{"compound": "Sc2InSn3", "space_group": "I41/amd", "method": "DFT (r2SCAN)", "ρ × λ (worst axis) [×10⁻¹⁶ Ω m²]": 44.3}
{"compound": "LaNiC", "space_group": "P42/mmc, no. 131", "method": "DFT (r2SCAN)", "ρ × λ (worst axis) [×10⁻¹⁶ Ω m²]": 90.5}
{"compound": "Ca2IrInN", "space_group": "P4/mmm", "method": "DFT (r2SCAN)", "ρ × λ (worst axis) [×10⁻¹⁶ Ω m²]": 13.8}
{"compound": "La2Ga2Sn", "space_group": "P4/mbm, no. 127", "method": "DFT (r2SCAN)", "ρ × λ (worst axis) [×10⁻¹⁶ Ω m²]": 50.9}
{"compound": "Ti5CoPd4", "space_group": "Pmm2, no. 25", "method": "DFT (r2SCAN)", "ρ × λ (worst axis) [×10⁻¹⁶ Ω m²]": 18.7}
{"compound": "Sc3AgAu", "space_group": "Cmcm, no. 63", "method": "DFT (r2SCAN)", "ρ × λ (worst axis) [×10⁻¹⁶ Ω m²]": 53.6}
{"compound": "TiFe6Al", "space_group": "P4/mmm", "method": "DFT (r2SCAN)", "ρ × λ (worst axis) [×10⁻¹⁶ Ω m²]": 24.4, "transport spin polarization Pt [%]": 21}
{"compound": "La8Ga2Bi", "space_group": "C2/m, no. 12", "method": "DFT (r2SCAN)", "ρ × λ (worst axis) [×10⁻¹⁶ Ω m²]": 33.7}
{"compound": "SrYIn2", "space_group": "P4/mmm", "method": "DFT (r2SCAN)", "ρ × λ (worst axis) [×10⁻¹⁶ Ω m²]": 17.5}
{"compound": "LaMgAg4Al2", "space_group": "R-3m, no. 166", "method": "DFT (r2SCAN)", "ρ × λ (worst axis) [×10⁻¹⁶ Ω m²]": 16.7}
{"compound": "Sr2ScZrO6", "space_group": "P21/c, no. 14", "method": "DFT (r2SCAN)", "ρ × λ (worst axis) [×10⁻¹⁶ Ω m²]": 43.8, "transport spin polarization Pt [%]": -100}
{"compound": "MgZn6Ga2", "space_group": "Immm, no. 71", "method": "DFT (r2SCAN)", "ρ × λ (worst axis) [×10⁻¹⁶ Ω m²]": 10.6}
{"compound": "Y3SiO", "space_group": "Pnma", "method": "DFT (r2SCAN)", "ρ × λ (worst axis) [×10⁻¹⁶ Ω m²]": 82.4, "transport spin polarization Pt [%]": 66}
{"compound": "CoSbTe", "space_group": "Pmn21", "method": "DFT (r2SCAN)", "ρ × λ (worst axis) [×10⁻¹⁶ Ω m²]": 84.5}
{"compound": "YSc2Se4", "space_group": "Cmcm", "method": "DFT (r2SCAN)", "ρ × λ (worst axis) [×10⁻¹⁶ Ω m²]": 69.4}
{"compound": "Sc5Mg6Zr", "space_group": "Cmmm, no. 65", "method": "DFT (r2SCAN)", "ρ × λ (worst axis) [×10⁻¹⁶ Ω m²]": 25.0}